{"compound": "BiZnFr", "space_group": "P-6m2", "system": "(11-20) slab, d_slab = 11.7 Å", "method": "PBEsol", "surface energy [J/m2]": 0.29}
{"compound": "RuY2F2", "space_group": "I4/mmm", "system": "(1 0 1) slab, d_slab = 13.5 Å", "method": "PBEsol", "surface energy [J/m2]": 1.11}
{"compound": "Hf2Mo3Si4", "space_group": "P21/c", "system": "(010) surface, 10.0 Å film", "method": "r2SCAN+SOC", "remark": "doubtful: it includes the strain energy of another functional's geometry", "surface energy [J/m2]": 2.37}
{"compound": "AlNi4Hf2Mg", "space_group": "P-3m1", "system": "(10-10) slab, d_slab = 10.7 Å", "method": "PBEsol", "surface energy [J/m2]": 2.50}
{"compound": "Ca2NCl", "space_group": "P6_3/mmc", "system": "(11-20) slab, d_slab = 3.6 Å", "method": "HSE06", "surface energy [J/m2]": 0.69}
{"compound": "Cu2Au8Mn", "space_group": "C2/m", "system": "(0 0 1) slab, d_slab = 12.1 Å", "method": "PET-OMat-S (machine-learned potential)", "surface energy [J/m2]": 0.97}
{"compound": "Pb3S2Se", "space_group": "P2_1/m", "system": "(0 1 0) slab, d_slab = 9.0 Å", "method": "HSE06", "surface energy [J/m2]": 0.21}
{"compound": "Hg2CdSe2Te", "space_group": "Cmc2_1", "system": "(1 1 0) slab, d_slab = 6.6 Å", "method": "SOGGA", "remark": "doubtful: it includes the strain energy of another functional's geometry", "surface energy [J/m2]": 0.22}
{"compound": "Zn3Sr2", "space_group": "Cmce", "system": "(1 1 0) slab, d_slab = 7.4 Å", "method": "LDA", "remark": "doubtful: it includes the strain energy of another functional's geometry", "surface energy [J/m2]": 0.72}
{"compound": "ZrCd", "space_group": "P4/nmm", "system": "(110) surface, 4.3 Å film", "method": "HISS", "remark": "doubtful: it includes the strain energy of another functional's geometry", "surface energy [J/m2]": 1.40}
{"compound": "CoS2Cl2", "space_group": "C2/m", "system": "(0 0 1) slab, d_slab = 13.9 Å", "method": "LDA+U", "remark": "doubtful: it includes the strain energy of another functional's geometry", "surface energy [J/m2]": 0.56}
{"compound": "chalcopyrite AlGaAs2", "space_group": "I-42d", "system": "(1 1 0) slab, d_slab = 14.0 Å", "method": "LDA", "remark": "doubtful: it includes the strain energy of another functional's geometry", "surface energy [J/m2]": 0.90}
{"compound": "CuAgLa", "space_group": "C2/m", "system": "(1 1 0) slab, d_slab = 7.7 Å", "method": "PET-OMAD-S (machine-learned potential)", "surface energy [J/m2]": 1.19}
{"compound": "PdRh", "space_group": "P3m1", "system": "(11-20) slab, d_slab = 9.5 Å", "method": "r2SCAN+SOC", "remark": "doubtful: it includes the strain energy of another functional's geometry", "surface energy [J/m2]": 2.12}
{"compound": "Ag3BaSb2", "space_group": "C2/m", "system": "(1 1 0) slab, d_slab = 13.2 Å", "method": "PBEsol", "surface energy [J/m2]": 0.65}
{"compound": "Ti2NbGe2", "space_group": "P4/mbm", "system": "(100) surface, 10.2 Å film", "method": "PBEsol", "surface energy [J/m2]": 2.51}